Crystal  Symmetry  System  Functional  Remark  Result
ZrO2  Pca21  C on Zr's site, in the growth that favours it most, with chemical potentials relative to the elements of -1.89 eV for C and -8.99 eV for Zr  r²SCAN with HSE06 band edges  not checked against measurements  energy of defect formation with the Fermi level at the gap centre 1.99 eV
HZO  Cmmm  Ta replacing Zr (TaZr), chemical potentials referenced to the elemental phases  rev-vdW-DF2 with HSE06 band edges  not checked against measurements  energy of defect formation with the Fermi level at the gap centre 1.13 eV; thermodynamically stable charge state at EF = E_VBM + Eg/2 1 e